DFT results

With r2SCAN+rVV10, we obtain for the band of the Hf-O stretch of OH bonded to Hf (mixed with the bend of OH bonded to Hf; the 3rd highest in wavenumber of 3 such; 2 modes per cell) at the reacting site before the step Hf-O-H* + GaMe3 → Hf-O-GaMe2* + CH4 (earlier: HfCl4 binds at O-H and loses Cl as HCl, then H2O replaces the grafted group's Cl with OH, releasing HCl (three times)) on α-cristobalite SiO2(101) slab bearing 4.9 single silanols (≡Si-OH) per square nanometer of surface (in-plane cell area of 1.6 nm²) (remark: such values missed their lab check in r2SCAN+rVV10) a harmonic freq. (intensity-weighted avg.) of 546 cm⁻¹ and a harmonic frequency ω of the deuterated analog (D for H) of 496 cm⁻¹. With r2SCAN+rVV10, we obtain for the band of the antisymmetric deformation of CH3 bonded to N (mixed with the umbrella of CH3 bonded to N; the higher in wavenumber of 2 such; 16 modes per cell) at the reacting site after the step Ta(NMe2)5 → Ta(NMe2)4* + NMe2* on bare Ru(0001) (1.0 nm² cell) (remark: such values missed their lab check in r2SCAN+rVV10; the product may have lower forms) a harmonic freq. (intensity-weighted avg.) of 1483 cm⁻¹ and a harmonic frequency ω of the deuterated analog (D for H) of 1072 cm⁻¹. With GGA-PBEsol, we obtain for the band of the Hf-O stretch of OH bonded to two Hf (mixed with the bend of OH bonded to two Hf; the higher in wavenumber of 2 such; one mode per cell) at the reacting site after the step O-H* + HfCl4 → O-HfCl3* + HCl on hydroxylated monoclinic HfO2(-111), with 2.3 terminal OH and 2.3 bridging OH per nm² (1.3 nm² cell) (remark: such values missed their lab check in r2SCAN+rVV10; the product may have lower forms; less sure, as it couples to atoms that were held) an ω_harm of 597 cm⁻¹. Calculations on the (C_Al–Ga_Al) defect complex in corundum (alumina) (charge +3, C1 symmetry, local vibrational mode: the 2nd highest of 3) with HSE06 at r2SCAN's lattice (remark: its lab check passed, but had no case like this) yield a harmonic vibrational wavenumber of 1425 cm⁻¹. With HSE06 at r2SCAN's lattice, we obtain for the (Na_Cd–H_i) defect complex in CdTe (cadmium telluride) (charge 0, C3v symmetry, local vibrational mode: the 3rd highest of 4, 2-fold degenerate) a vibrational wavenumber in the harmonic approximation using a cell with 64 sites and a single k point of 197 cm⁻¹. Calculations on the band of the antisymmetric N-C stretch of CH3 bonded to N (one mode per cell) at the reacting site after the step N-H* + Mo(NtBu)2(NMe2)2 → N-Mo(NtBu)2(NMe2)* + HNMe2 on β-Si3N4(0001) with 6.0 NH2/nm² and 6.0 NH/nm² (in-plane cell area of 1.5 nm²) with rev-vdW-DF2 (remark: such values missed their lab check in r2SCAN+rVV10; the product may have lower forms) yield an ω_harm of 1155 cm⁻¹. Calculations on the (B_Si–Si_Hf) defect complex in zircon-type hafnium silicate (charge -1, Cs symmetry, local vibrational mode: the 3rd highest of 3, in a phonon gap) with RPBE at r2SCAN's lattice (remark: its lab check passed, but had no case like this) yield a vibrational wavenumber in the harmonic approximation using a cell with 96 sites and a single k point of 785 cm⁻¹. Calculations on the band of the symmetric Ir-O stretch of OH bonded to two Ir (one mode per cell) at the reacting site after the step RuCp2 → C10H9Ru* + H* (RuCp2 dissociates at a C-H bond of a ring) on Ir(111) covered by a quarter monolayer of fcc-hollow O in a (2×2) structure (in-plane cell area of 1.0 nm²) with GGA-PBEsol (remark: such values missed their lab check in r2SCAN+rVV10; the product may have lower forms) yield an ω_harm of 453 cm⁻¹. Calculations on Be on Zr's site in monoclinic ZrO2 (space group P21/c) (charge -2, C1 symmetry, local vibrational mode: the highest of 2) with r²SCAN (remark: its lab check passed, but had no case like this) yield a harmonic vibrational wavenumber of 1003 cm⁻¹ and a harmonic LVM frequency with one ¹⁶O located 1.53 Å from the defect Be replaced by ¹⁸O of 994 cm⁻¹. With r²SCAN, we obtain for the (Cl_Se–O_Se) defect complex in 2H-tungsten diselenide (2H polytype, at the measured lattice, charge 0, Cs symmetry, local vibrational mode: the 3rd highest of 4) a harmonic vibrational wavenumber of 499 cm⁻¹, a vibrational wavenumber in the harmonic approximation using a cell with 72 sites and a single k point of 492 cm⁻¹, a harmonic vibrational frequency with ¹⁸O substituted for ¹⁶O at the defect O atom of 473 cm⁻¹ and a harmonic wavenumber with ³⁷Cl in place of ³⁵Cl at the defect's Cl of 499 cm⁻¹. Calculations on a gain peak (mostly the C-C stretch of CH bonded to two C and Mo) in the infrared difference spectrum (after less before, reacting groups only, field normal to the surface, 20 cm-1 line width) of the step aniline → NHPh* + H* (aniline dissociates at a bond to H) on bare (110)-oriented Mo (in-plane cell area of 1.1 nm²) with r2SCAN+rVV10 (remark: such values missed their lab check in r2SCAN+rVV10; the product may have lower forms) yield an ω_harm of 1432 cm⁻¹. Calculations on the band of the symmetric As-H stretch of AsH2 bonded to Si (one mode per cell) at the reacting site after the step AsH3(g) → AsH2* + H* (at an adatom and the nearest rest atom (bare Si and bare Si)) on clean Si(111)-2×2 with adatoms (1.5 nm² cell) with rev-vdW-DF2 (remark: the product may have lower forms) yield an ω_harm of 2071 cm⁻¹. With PBEsol at r2SCAN's lattice, we obtain for Al on La's site next to a vacancy of O in hexagonal La2O3 (space group P-3m1) (charge +2, at a 6-fold site of O, 4-fold site of O and a 4-fold site of O, C1 symmetry, local vibrational mode: the highest of 4) (remark: its lab check passed, but had no case like this) a harmonic vibrational wavenumber of 638 cm⁻¹. Calculations on the band of the Mo-O stretch of O bonded to three Mg and Mo (mixed with the symmetric Mg-O stretch of O bonded to three Mg and Mo; skeletal bend at Mg bonded to six O; one mode per cell) at the reacting site after the step O-H* + MoO2Cl2 → O-MoO2Cl* + HCl on hydroxylated MgO(111), with 13.1 bridging OH per nm² (0.9 nm² cell) with r2SCAN+rVV10 (remark: such values missed their lab check in r2SCAN+rVV10; the product may have lower forms) yield an ω_harm of 761 cm⁻¹ and a harmonic frequency ω of the deuterated analog (D for H) of 767 cm⁻¹. With r²SCAN, we obtain for the (Be_Ga–Si_Ga) defect complex in GaAs (gallium arsenide) (charge 0, Cs symmetry, local vibrational mode: the 3rd highest of 6) a harmonic vibrational wavenumber of 436 cm⁻¹ and a vibrational wavenumber in the harmonic approximation using a cell with 64 sites and a single k point of 428 cm⁻¹. With GGA-PBEsol, we obtain for the band of the wag of NH2 bonded to Ga (2 modes per cell) at the reacting site before the step N-H* + SiMe3(NMe2) → N-SiMe3* + HNMe2 on GaN(10-10) with NH2 and H coadsorbed one per site on all first-layer Ga and N atoms respectively (in-plane cell area of 1.0 nm²) a harmonic freq. (intensity-weighted avg.) of 700 cm⁻¹.